Calculations on a magnesium dopant on a titanium site (Mg_{Ti}) in TiPtPd (space group Pnma) (substituted fraction x = 1/8) with GGA-PBEsol yield a D(E) averaged from about 0.4 eV below to about 0.4 eV above EF of 0.594 states/eV per atom.